Simulation summary

Fm-3m ThN(111) on Fm-3m PbF2(111) by r2SCAN+rVV10 with HSE06 band edges (remark: this method failed a lab check: a barrier's change between two metals on one substrate) -> electron barrier 1.53 eV, hole barrier 3.89 eV
Pm-3m NiAl(110) on P4/nmm BiOBr(001) by r2SCAN+rVV10 with HSE06 band edges (remark: this method failed a lab check: a barrier's change between two metals on one substrate) -> electron barrier -0.229 eV, hole barrier 3.02 eV
P2_1/c molybdenum dioxide (010)/Pn-3m SiC2N4(111) stack by r2SCAN+rVV10 with HSE06 band edges (remark: this method failed a lab check: a barrier's change between two metals on one substrate) -> electron barrier 3.56 eV, hole barrier 2.00 eV
Fm-3m Co2FeGa(110)/Pnma molybdenum trioxide (100) stack by r2SCAN+rVV10 with HSE06 band edges (remark: this method failed a lab check: a barrier's change between two metals on one substrate) -> electron barrier 0.232 eV, hole barrier 2.97 eV
antimony(0001) contact to molybdenum diselenide monolayer by r2SCAN+rVV10 with HSE06 band edges (remark: this method failed a lab check: a barrier's change between two contacts, against spectra) -> electron barrier 0.384 eV, hole barrier 1.42 eV
boron arsenide (110)/niobium disilicide interface by r2SCAN with HSE06 band edges (remark: this method failed a lab check: a barrier's change between two contacts on one III–V crystal; this method failed a lab check: a barrier's change between two nitrides or other such compounds on Si or Ge) -> electron barrier 1.15 eV, hole barrier 0.606 eV
Fm-3m copper(111)/Fm-3m germanium telluride (100) stack by r2SCAN+rVV10 with HSE06 band edges (remark: this method failed a lab check: a barrier's change between two metals on one substrate) -> electron barrier 0.315 eV, hole barrier -0.0332 eV
Pbcn FeAl3Si2(001)/P-4m2 CdZnTe2(112) [zincblende (110)] stack, fit 4 by r2SCAN+rVV10 with HSE06 band edges (remark: this method failed a lab check: a barrier's change between two metals on one substrate) -> electron barrier 0.440 eV, hole barrier 1.09 eV